[r2SCAN+rVV10] Sr2BiSbS5 (Cmc2_1): density of states at the Fermi level with spin-orbit coupling = 0.02 per eV per atom
[r2SCAN+rVV10] GeP (R-3m): orbital-resolved DOS at EF for Ge 4s (eV⁻¹ per Ge atom) = 0.015, orbital-resolved DOS at EF for Ge 4p (eV⁻¹ per Ge atom) = 0.007, orbital-resolved DOS at EF for P 3p (eV⁻¹ per P atom) = 0.036
[r2SCAN+U] BaNiF6 (R-3m): splitting of the top two valence bands = 0.26 eV
[r2SCAN+rVV10] Ca6N2Te3 (R-3c): K = 51.5 GPa
[r²SCAN] Pd7Ga3 (C2/m): orbital-resolved DOS at EF for Pd 4d (eV⁻¹ per Pd atom) = 0.20, orbital-resolved DOS at EF for Ga 4s (eV⁻¹ per Ga atom) = 0.068, orbital-resolved DOS at EF for Ga 4p (eV⁻¹ per Ga atom) = 0.27
[r²SCAN] Mo2Ni3Pt4 (C2/m): N(EF) = 0.57 per eV per atom
[r²SCAN] CaPd6Ga12 (R-3m): number of electrons in occupied 4d states per Pd atom = 9.2, band center ε_4d − EF of occupied Pd states = -3.87 eV, number of electrons in occupied 4s states per Ga atom = 1.1, band center ε_4s − EF of occupied Ga states = -6.61 eV, number of electrons in occupied 4p states per Ga atom = 2.1, band center ε_4p − EF of occupied Ga states = -3.78 eV
[r²SCAN] Sc4GeTe2Se (P2/m): intraband plasma frequency = 3.25 eV, square root of the mean-square Fermi velocity = 4.51 ×10⁵ m/s, ρ0 × λ = 22.1 ×10⁻¹⁶ Ω m², plasma frequency along the direction where it is lowest = 2.46 eV, highest plasma frequency ωp in any direction = 3.70 eV, figure of merit ρλ along the optimal transport axis = 17.7 ×10⁻¹⁶ Ω m²
[r2SCAN+U] Li4NiSbO6 (C2): atomic volume = 9 A^3/atom
[r²SCAN] Ni2AuAl3 (P4/mmm): unscreened Drude plasma frequency ħω_p = 7.06 eV, minimum Drude plasma frequency over polarization directions = 6.93 eV, energy of the lowest-lying plasmon = 17.49 eV, −Re(ε)/Im(ε) at a wavelength of 633 nm = 0.19, percentage of solar radiation absorbed by an opaque slab = 35 %, luminous transmittance of a 10 nm thick film = 23 %
[r²SCAN] Mg5Pd6Sn (Cmmm): calculated Eg = 0.0 eV
[r²SCAN] RhPd3Ge2 (Pmc2_1): number of electrons in occupied 4p states per Ge atom = 2.7, band center ε_4p − EF of occupied Ge states = -4.38 eV